Simulation summary

SevenNet-l3i5 (machine-learned potential) gives ordered Si$_{0.5}$Ge$_{0.125}$Sn$_{0.375}$ [Cm, no. 8] (remark: without LO-TO splitting) an ω$_{max}$(Γ) of 416 1/cm.

DFT-LDA gives MoN2 [P63/mmc] (+0.8% uniaxial strain along [1-100]) a mean atomic volume of 9.3 A^3/atom.

vdW-DF2 predicts that NaSr$_2$CsCl$_6$ [R3, no. 146] has a calculated VBM–CBM gap of 4.65 eV.

r2SCAN meta-GGA gives Ca$_2$PF [Pmmn, no. 59] a mean atomic volume of 21.2 A^3/atom.